formula & space group & case & method & nearest-neighbor Ni-P distance (charge state +1) [Å] & nearest-neighbor Ni-P distance (charge state 0) [Å] \\
\hline
cubic ordered Ga0.75Al0.25P & P-43m & Ni_i, alloy with ordered site occupancies & hybrid DFT (HSE06) & 2.39 & 2.25 \\